Computed values

* gaseous Al(O2CH)2, name: bis(formato)aluminium: binary-encounter-Bethe (BEB) theory on Hartree-Fock orbitals with an ωB97M-V threshold (remark: not checked against measurements) Maxwellian EII rate coefficient at kT_e = 2 eV 4.8e-16 m³/s, Maxwellian EII rate coefficient at kT_e = 3 eV 2.6e-15 m³/s, Maxwellian EII rate coefficient at kT_e = 5 eV 1.3e-14 m³/s, Maxwellian EII rate coefficient at kT_e = 10 eV 6.6e-14 m³/s
* α-quartz SiO2(0001) with 9.7 geminal silanols per nm², then modified (added HCl: 4.2 per nm²), recoil ejection of H3O from the surface, kick along the outward normal to the group H3O as a whole, which has no covalent bonds to the surface and whose O is outermost, 1.44 nm² cell at 0 K: RPBE on r²SCAN geometries (remark: not checked against measurements; it's an ion on the surface but leaves neutral, so this includes moving an electron) energy to remove a neutral H3O fragment to infinity without any relaxation 5.77 eV